Computed values

At the r2SCAN with HSE06 band edges level, the crystalline NbRu/HfSiO4 interface, with 2 interfacial O atoms per nm² (remark: a learned potential made the glass; doubtful) shows a hole barrier of 4.218 eV.

At the r2SCAN+rVV10 with HSE06 band edges level, a CoGe2 (110) contact to PbS (110) (remark: this method failed a lab check: a barrier's change between two metals on one substrate) shows a hole barrier of 0.41 eV.